Calculated properties

When the reaction Si2H6* → SiH3SiH2* + H* on Ru/Si-terminated CsCl-type RuSi(110) precovered with 13.4 O per nm² (slab area 0.97 × 10⁻¹⁴ cm² per cell) is calculated with r²SCAN+rVV10//rev-vdW-DF2 (remark: the same calculation in rev-vdW-DF2 missed its lab check on clean surfaces' barriers; the surface itself rearranges; it may split as it lands; the layer has a lower arrangement that the search missed; the saddle has no imaginary mode on a rigid slab; may include a further rebuilding of the surface; DFT didn't follow the whole path), the activation energy from the adsorbed reactant is 0.09 eV. When AlH(CH3)Cl* → Al(CH3)Cl* + H* on Al/Cu-terminated η2-CuAl(001) (axes b < c < a) is calculated with RPBE//rev-vdW-DF2, the activation energy from the adsorbed reactant is 0.74 eV and the transition-state energy referenced to the vapor-phase reactant is -0.64 eV. When cyclo[C(CH3)CH2CH2CH2CH]* splitting into cyclo[C(CH3)CH2CH2CHCH]* and H* on Si-terminated HfSi(210) (lattice axes b < c < a) is calculated with r²SCAN+rVV10//rev-vdW-DF2 (remark: the same calculation in rev-vdW-DF2 missed its lab check), the activation energy from the adsorbed reactant is 0.96 eV and the transition-state energy referenced to the vapor-phase reactant is -0.04 eV. We ran r²SCAN+rVV10//rev-vdW-DF2 on the reaction Ni(tmeda)Cl2* → Ni(tmeda)Cl* + Cl* on Al-terminated NiAl(100) (tmeda: tetramethylethylenediamine) (remark: the same calculation in rev-vdW-DF2 missed its lab check; may be bound too weakly, as this method favours another spin; it probably has a faster way to split) and found that its activation energy from the adsorbed reactant is 0.16 eV and its transition-state energy referenced to the vapor-phase reactant is -4.69 eV. When the dissociation of adsorbed CH2C(C)OH into adsorbed CHC(C)OH and H on Ir(100) is calculated with r²SCAN+rVV10//rev-vdW-DF2 (remark: the same calculation in rev-vdW-DF2 missed its lab check), the activation energy from the adsorbed reactant is 0.49 eV. We ran RPBE//rev-vdW-DF2 on the carbon-depositing step CCC* → C2* + C* on mixed cobalt/silicon-terminated CoSi2(110) and found that its activation energy from the adsorbed reactant is 1.89 eV. When the reaction HfH(NH2)* → Hf(NH2)* + H* on Hf/N-terminated HfN(100) is calculated with rev-vdW-DF2 (remark: this method missed its lab check), the activation energy from the adsorbed reactant is 1.29 eV. We ran RPBE//rev-vdW-DF2 on adsorbed CH3OH → adsorbed CH2OH + adsorbed H on θ-CuAl2(101) with Al/Cu termination and found that its activation energy from the adsorbed reactant is 1.89 eV and its transition-state energy referenced to the vapor-phase reactant is 1.64 eV.